Calculated properties

LAK on r2SCAN geometries predicts that an H atom (neighbours In at 2.02 Å (which has 5 O), Ga at 2.13 Å (5 O); nearest O at 2.24 and 2.34 Å) with the most spin in its sphere at interstitial H (charge 0; as H on metal; nearest metals In at 2.0 Å, Ga at 2.1 Å, Ga at 2.7 Å, Ga at 2.7 Å and In at 2.8 Å) in a-InGaZnO4 (cooling rate 3 K/ps) (remark: a learned potential made the glass; the structure isn't a minimum in HSE06; this form is never the stable one in HSE06) has a l = 0 component of the spin population in the atom's PAW augmentation sphere of 0.281 electrons.